Calculated properties

TaAlN₂ (112̄0) [P3m1, no. 156], 7.8 Å film by HSEsol => density of states within about 0.2 eV of the Fermi energy 0.247 states/eV per atom
Fe₂Ir [Cmcm, no. 63] by r2SCAN (remark: not the ground state) => density of states within about 0.2 eV of the Fermi energy 1.435 states/eV per atom, spin polarisation near the Fermi level -15.92 %, largest on-site spin moment 2.735 μB
NbSiSb (100) [P4/nmm, no. 129], 9.1 Å film by HSE06 => density of states within about 0.2 eV of the Fermi energy 0.355 states/eV per atom
Hf5C4N [C2/m], (100) surface, 4.7 Å film by HSE06 => density of states within about 0.2 eV of the Fermi energy 0.613 states/eV per atom
RhCo2 [P4/nmm], (100) surface, 10.3 Å film by LDA => density of states within about 0.2 eV of the Fermi energy 1.460 states/eV per atom, spin polarisation near the Fermi level -26.99 %, largest on-site spin moment 1.837 μB
Co2Ni3 [R-3m], (0001) surface, 10.0 Å film by PBEsol => density of states within about 0.2 eV of the Fermi energy 1.201 states/eV per atom, spin polarisation near the Fermi level -73.49 %, largest on-site spin moment 1.750 μB
Cr₃Pd₂, (110)-oriented film, about 8 Å thick by optPBE-vdW => density of states within about 0.2 eV of the Fermi energy 0.957 states/eV per atom
Co₂AlSi₂ (101̄0) [P3̄m1, no. 164], 10.1 Å film by r2SCAN => density of states within about 0.2 eV of the Fermi energy 0.481 states/eV per atom
tricopper silicide (Cu₃Si) [Pm3̄m, no. 221], (111) surface, 4.2 Å film by HSE03 => density of states within about 0.2 eV of the Fermi energy 0.315 states/eV per atom
Au₄Ag₃Sn₂ (100) [C2/m, no. 12], 8.7 Å film by MS1 => density of states within about 0.2 eV of the Fermi energy 0.254 states/eV per atom
MnRhCoSi (110) [F4̄3m, no. 216], 4.1 Å film by HSE06 => density of states within about 0.2 eV of the Fermi energy 0.369 states/eV per atom, spin polarisation near the Fermi level -21.11 %, largest on-site spin moment 4.227 μB
Zr2InAl [P4/mmm], (110) surface, 6.5 Å film by r2SCAN+rVV10 => density of states within about 0.2 eV of the Fermi energy 0.878 states/eV per atom
Zr₂VCN₂ (010) [Imm2, no. 44], 9.0 Å film by AM05 => density of states within about 0.2 eV of the Fermi energy 0.379 states/eV per atom
Zr₅In [Cmmm, no. 65] by PBEsol => density of states within about 0.2 eV of the Fermi energy 1.131 states/eV per atom, VRH shear modulus G 35.08 GPa, VRH-averaged elastic modulus E 94.39 GPa, VRH Poisson's ratio 0.345, polycrystalline P-wave velocity 4.532 km s⁻¹, transverse sound velocity v_t of the polycrystalline aggregate 2.203 km s⁻¹
Ca₂Mg₃Ag (101̄0) [P6₃/mmc, no. 194], 15.8 Å film by r2SCAN+D4 => density of states within about 0.2 eV of the Fermi energy 0.691 states/eV per atom
MgIr₂Zn₆, (112̄0)-oriented film, about 7 Å thick ({10-10} on the underlying hexagonal axes), with In for the outermost Zn by r2SCAN => density of states within about 0.2 eV of the Fermi energy 0.379 states/eV per atom
Ti₃Cu₂Al₄ (001) [C2/m, no. 12], 20.3 Å film by BEEF-vdW => density of states within about 0.2 eV of the Fermi energy 0.621 states/eV per atom
Ti₂Ge (101) [I4/mcm, no. 140], 15.6 Å film by WC => density of states within about 0.2 eV of the Fermi energy 0.759 states/eV per atom
RhInBi (110) [F4̄3m, no. 216], 6.8 Å film by r2SCAN+SOC => density of states within about 0.2 eV of the Fermi energy 0.605 states/eV per atom
TiMnSb (100) [P4/nmm, no. 129], 8.1 Å film by BLYP (remark: doubtful) => density of states within about 0.2 eV of the Fermi energy 0.792 states/eV per atom, spin polarisation near the Fermi level -14.49 %, largest on-site spin moment 1.766 μB
MnNi₃ [P6₃/mmc, no. 194] by r2SCAN => density of states within about 0.2 eV of the Fermi energy 0.654 states/eV per atom, spin polarisation near the Fermi level -50.98 %, largest on-site spin moment 3.678 μB [lab value: MnNi3 (Pm-3m): ordered moment = 3.15 μB (for Mn, atomically ordered alloy, approximate value)]
VCr7 [I4/mmm], (100) surface, 6.0 Å film by PBEsol => density of states within about 0.2 eV of the Fermi energy 1.186 states/eV per atom
La₂IrPd (110) [Fm3̄m, no. 225], 5.0 Å film by rev-vdW-DF2 => density of states within about 0.2 eV of the Fermi energy 0.614 states/eV per atom
CrRh₂Te₄ [C2/m, no. 12] by PBEsol => density of states within about 0.2 eV of the Fermi energy 0.665 states/eV per atom, spin polarisation near the Fermi level 1.02 %, largest on-site spin moment 2.870 μB
La₃NTeSe (110) [P2₁/m, no. 11], 11.4 Å film by HSE03 => density of states within about 0.2 eV of the Fermi energy 0.483 states/eV per atom
iridium (Ir) [R3̄m, no. 166], (112̄0) surface, 10.8 Å film by HISS => density of states within about 0.2 eV of the Fermi energy 0.742 states/eV per atom
Cd₅HgO₆ (010) [C2/m, no. 12], 15.0 Å film by PBEsol => density of states within about 0.2 eV of the Fermi energy 0.165 states/eV per atom
TiRu2Ge [Fm-3m], (110) surface, 8.5 Å film by PBEsol => density of states within about 0.2 eV of the Fermi energy 0.562 states/eV per atom
V₅Mo₂, (100)-oriented film, about 9 Å thick ({332} on the underlying cubic axes), with Ta for the outermost V by HISS => density of states within about 0.2 eV of the Fermi energy 0.561 states/eV per atom
U₂Rh₂In [P4/mbm, no. 127] by BEEF-vdW => density of states within about 0.2 eV of the Fermi energy 1.944 states/eV per atom, spin polarisation near the Fermi level 61.64 %, largest on-site spin moment 1.906 μB
Fe2Al3 [I4/mmm], (001) surface, 14.2 Å film by PBEsol => density of states within about 0.2 eV of the Fermi energy 0.820 states/eV per atom, largest on-site spin moment 0.000 μB
Mg₄PdAl (100) [I422, no. 97], 10.1 Å film by PBEsol (remark: doubtful) => density of states within about 0.2 eV of the Fermi energy 0.456 states/eV per atom